DFT results

BiNb6Sb (space group Pm-3) / DFT (r2SCAN) / field gradient Vzz (Nb) -1.44 ×10²¹ V/m² / field gradient's asymmetry (Nb) 0.10 / quadrupole coupling size (Nb) 11.1 MHz / highest NQR line (Nb) 1.85 MHz / field gradient Vzz (Bi) 0.00 ×10²¹ V/m² / field gradient Vzz (Sb) 0.00 ×10²¹ V/m²
LaMgAu2Al2 (space group P-3m1) / DFT (r2SCAN) / field gradient Vzz (La) -4.61 ×10²¹ V/m² / field gradient's asymmetry (La) 0.00 / quadrupole coupling size (La) 22.9 MHz / highest NQR line (La) 4.92 MHz / field gradient Vzz (Mg) 0.14 ×10²¹ V/m² / field gradient's asymmetry (Mg) 0.00
BaCo2In9 (space group P6/mmm) / DFT (r2SCAN) / field gradient Vzz (Ba) -0.78 ×10²¹ V/m² / field gradient's asymmetry (Ba) 0.00 / quadrupole coupling size (Ba) 4.42 MHz / highest NQR line (Ba) 2.21 MHz / field gradient Vzz (Co) -1.63 ×10²¹ V/m² / field gradient's asymmetry (Co) 0.00
C6Cs2FeN6Na (space group P2_1/c) / DFT (r2SCAN) / field gradient Vzz (Cs) -2.54 ×10²¹ V/m² / field gradient's asymmetry (Cs) 0.88 / quadrupole coupling size (Cs) 0.210 MHz / highest NQR line (Cs) 0.041 MHz / field gradient Vzz (Na) -0.22 ×10²¹ V/m² / field gradient's asymmetry (Na) 0.82
MnNpO8Sc2 (space group Cmmm) / r2SCAN+U / field gradient Vzz (Mn) -4.29 ×10²¹ V/m² / field gradient's asymmetry (Mn) 0.24 / quadrupole coupling size (Mn) 34.3 MHz / highest NQR line (Mn) 10.2 MHz / field gradient Vzz (Sc) 2.55 ×10²¹ V/m² / field gradient's asymmetry (Sc) 0.71
GaPdPu (space group P6_3/mmc) / DFT (r2SCAN) / field gradient Vzz (Pd) 11.6 ×10²¹ V/m² / field gradient's asymmetry (Pd) 0.11 / quadrupole coupling size (Pd) 186 MHz / highest NQR line (Pd) 55.6 MHz / field gradient Vzz (Ga) 12.5 ×10²¹ V/m² / field gradient's asymmetry (Ga) 0.06
Mg5Al (space group P1) / DFT (r2SCAN) / field gradient Vzz (Al) 0.63 ×10²¹ V/m² / field gradient's asymmetry (Al) 0.80 / quadrupole coupling size (Al) 2.25 MHz / highest NQR line (Al) 0.615 MHz
Ti5O2 (space group C2/c) / DFT (r2SCAN) / field gradient Vzz (O) -0.58 ×10²¹ V/m² / field gradient's asymmetry (O) 0.78 / quadrupole coupling size (O) 0.358 MHz / highest NQR line (O) 0.098 MHz
Mo3Se4Te4W (space group P3m1) / r2SCAN+rVV10 / field gradient Vzz (W) -14.5 ×10²¹ V/m² / field gradient's asymmetry (W) 0.00
CuFeMnS4 (space group P4_122) / DFT (r2SCAN) / field gradient Vzz (Cu) 0.42 ×10²¹ V/m² / field gradient's asymmetry (Cu) 0.86 / quadrupole coupling size (Cu) 2.24 MHz / highest NQR line (Cu) 1.25 MHz / field gradient Vzz (Mn) 0.33 ×10²¹ V/m² / field gradient's asymmetry (Mn) 0.01
MgRh3Sc4 (space group P4/mmm) / DFT (r2SCAN) / field gradient Vzz (Sc) 1.01 ×10²¹ V/m² / field gradient's asymmetry (Sc) 0.64 / quadrupole coupling size (Sc) 5.39 MHz / highest NQR line (Sc) 1.10 MHz / field gradient Vzz (Mg) 0.16 ×10²¹ V/m² / field gradient's asymmetry (Mg) 0.00
Zr2Au6In (space group C2/m) / DFT (r2SCAN) / field gradient Vzz (Zr) -4.03 ×10²¹ V/m² / field gradient's asymmetry (Zr) 0.45 / quadrupole coupling size (Zr) 17.1 MHz / highest NQR line (Zr) 4.95 MHz / field gradient Vzz (In) -1.58 ×10²¹ V/m² / field gradient's asymmetry (In) 0.69
Tl3IF2 (space group P21/m) / r2SCAN+rVV10 / field gradient Vzz (I) -3.88 ×10²¹ V/m² / field gradient's asymmetry (I) 0.78 / quadrupole coupling size (I) 64.6 MHz / highest NQR line (I) 17.7 MHz / field gradient Vzz (F) 1.82 ×10²¹ V/m² / field gradient's asymmetry (F) 0.35
GeRuSc (space group Pnma) / DFT (r2SCAN) / field gradient Vzz (Sc) -1.68 ×10²¹ V/m² / field gradient's asymmetry (Sc) 0.27 / quadrupole coupling size (Sc) 8.96 MHz / highest NQR line (Sc) 1.91 MHz / field gradient Vzz (Ru) 3.39 ×10²¹ V/m² / field gradient's asymmetry (Ru) 0.31
AgF6Mo (space group P-1) / r2SCAN+U / field gradient Vzz (Ag) -3.27 ×10²¹ V/m² / field gradient's asymmetry (Ag) 0.37 / field gradient Vzz (Mo) 15.9 ×10²¹ V/m² / field gradient's asymmetry (Mo) 0.19 / quadrupole coupling size (Mo) 8.45 MHz / highest NQR line (Mo) 2.52 MHz
C28H18Br4CuF2N2O2 (space group C2) / r2SCAN+rVV10 / field gradient Vzz (F) 27.4 ×10²¹ V/m² / field gradient's asymmetry (F) 0.16
IrSc2Zr (space group Cmcm) / DFT (r2SCAN) / field gradient Vzz (Sc) -2.36 ×10²¹ V/m² / field gradient's asymmetry (Sc) 0.71 / quadrupole coupling size (Sc) 12.5 MHz / highest NQR line (Sc) 2.54 MHz / field gradient Vzz (Zr) -8.55 ×10²¹ V/m² / field gradient's asymmetry (Zr) 0.97
LaMg4Cu2 (space group Cmmm) / DFT (r2SCAN) / field gradient Vzz (La) 6.73 ×10²¹ V/m² / field gradient's asymmetry (La) 0.04 / quadrupole coupling size (La) 33.5 MHz / highest NQR line (La) 7.18 MHz / field gradient Vzz (Cu) -2.46 ×10²¹ V/m² / field gradient's asymmetry (Cu) 0.09
CsAsBrF3 (space group P-1) / DFT (r2SCAN) / field gradient Vzz (Cs) -2.06 ×10²¹ V/m² / field gradient's asymmetry (Cs) 0.15 / quadrupole coupling size (Cs) 0.171 MHz / highest NQR line (Cs) 0.037 MHz / field gradient Vzz (As) -23.8 ×10²¹ V/m² / field gradient's asymmetry (As) 0.09
CuIn2Ni5 (space group Pbam) / DFT (r2SCAN) / field gradient Vzz (Cu) -3.33 ×10²¹ V/m² / field gradient's asymmetry (Cu) 0.16 / quadrupole coupling size (Cu) 17.7 MHz / highest NQR line (Cu) 8.90 MHz / field gradient Vzz (In) -0.76 ×10²¹ V/m² / field gradient's asymmetry (In) 0.28
Ni9ZnZr2 (space group P4/mmm) / DFT (r2SCAN) / field gradient Vzz (Zr) 0.20 ×10²¹ V/m² / field gradient's asymmetry (Zr) 0.00 / quadrupole coupling size (Zr) 0.863 MHz / highest NQR line (Zr) 0.259 MHz / field gradient Vzz (Zn) -0.30 ×10²¹ V/m² / field gradient's asymmetry (Zn) 0.00
Au5Cu2Pd4 (space group C2/m) / DFT (r2SCAN) / field gradient Vzz (Cu) -0.97 ×10²¹ V/m² / field gradient's asymmetry (Cu) 0.63 / quadrupole coupling size (Cu) 5.15 MHz / highest NQR line (Cu) 2.74 MHz
C17H20F2N4O3S (space group P1) / r2SCAN+rVV10 / field gradient Vzz (S) 6.82 ×10²¹ V/m² / field gradient's asymmetry (S) 0.05 / quadrupole coupling size (S) 11.5 MHz / highest NQR line (S) 5.73 MHz
alpha-AuF6O2 / r2SCAN+rVV10 / field gradient Vzz (O) -16.9 ×10²¹ V/m² / field gradient's asymmetry (O) 0.37 / quadrupole coupling size (O) 10.4 MHz / highest NQR line (O) 3.05 MHz
LaSc2Y (space group Cmmm) / DFT (r2SCAN) / field gradient Vzz (La) -3.57 ×10²¹ V/m² / field gradient's asymmetry (La) 0.52 / quadrupole coupling size (La) 17.8 MHz / highest NQR line (La) 3.71 MHz / field gradient Vzz (Y) -2.37 ×10²¹ V/m² / field gradient's asymmetry (Y) 0.87
AgAuGa4 (space group P4/mmm) / DFT (r2SCAN) / field gradient Vzz (Ag) -0.98 ×10²¹ V/m² / field gradient's asymmetry (Ag) 0.00 / field gradient Vzz (Ga) -0.78 ×10²¹ V/m² / field gradient's asymmetry (Ga) 0.97 / quadrupole coupling size (Ga) 3.23 MHz / highest NQR line (Ga) 1.85 MHz
CsCuHfSeTe2 (space group P2_1/m) / r2SCAN+rVV10 / field gradient Vzz (Se) -4.61 ×10²¹ V/m² / field gradient's asymmetry (Se) 0.31
HISeZr (space group R3m) / r2SCAN+rVV10 / field gradient Vzz (Zr) 1.51 ×10²¹ V/m² / field gradient's asymmetry (Zr) 0.00 / quadrupole coupling size (Zr) 6.43 MHz / highest NQR line (Zr) 1.93 MHz / field gradient Vzz (H) -0.52 ×10²¹ V/m² / field gradient's asymmetry (H) 0.00
BrClCr2Se2 (space group Pmm2) / r2SCAN+rVV10 / field gradient Vzz (Br) -21.6 ×10²¹ V/m² / field gradient's asymmetry (Br) 0.07 / quadrupole coupling size (Br) 161 MHz / highest NQR line (Br) 80.8 MHz / field gradient Vzz (Cl) -9.73 ×10²¹ V/m² / field gradient's asymmetry (Cl) 0.48
CuRhZr4 (space group Cmmm) / DFT (r2SCAN) / field gradient Vzz (Rh) -1.28 ×10²¹ V/m² / field gradient's asymmetry (Rh) 0.67 / field gradient Vzz (Cu) -4.21 ×10²¹ V/m² / field gradient's asymmetry (Cu) 0.09 / quadrupole coupling size (Cu) 22.4 MHz / highest NQR line (Cu) 11.2 MHz
Ga3Pd2Y (space group Cmcm) / DFT (r2SCAN) / field gradient Vzz (Y) -2.54 ×10²¹ V/m² / field gradient's asymmetry (Y) 0.45 / field gradient Vzz (Pd) -3.38 ×10²¹ V/m² / field gradient's asymmetry (Pd) 0.57 / quadrupole coupling size (Pd) 53.9 MHz / highest NQR line (Pd) 15.3 MHz
InNiY4 (space group F-43m) / DFT (r2SCAN) / field gradient Vzz (Ni) 6.42 ×10²¹ V/m² / field gradient's asymmetry (Ni) 0.00 / quadrupole coupling size (Ni) 25.2 MHz / highest NQR line (Ni) 12.6 MHz / field gradient Vzz (In) 11.0 ×10²¹ V/m² / field gradient's asymmetry (In) 0.00